| crystal | space group | case | theory | remark | result |
|---|---|---|---|---|---|
| AlRh | Pm3̄m, cubic | Li impurity, rich limits from the elemental reference phases or the onset of spontaneous vacancy formation, neglecting secondary compound phases | PBEsol on r2SCAN geometries | the same calculation in r2SCAN missed its lab check; may not be converged with the cell's size; this route is in doubt | activation energy for Al-vacancy-mediated diffusion at equilibrium under Rh-rich conditions, referenced to the most stable site 2.46 eV; activation energy for Al-vacancy-mediated diffusion at equilibrium under Al-rich conditions, referenced to the most stable site 5.00 eV |
| AlOs | Pm3̄m, cubic | K impurity, rich limits from the elemental reference phases or the onset of spontaneous vacancy formation, neglecting secondary compound phases | DFT (r2SCAN) | this method missed its lab check | activation energy for Al-vacancy-mediated diffusion at equilibrium under Os-rich conditions, referenced to the most stable site 6.85 eV; activation energy for Al-vacancy-mediated diffusion at equilibrium under Al-rich conditions, referenced to the most stable site 9.51 eV |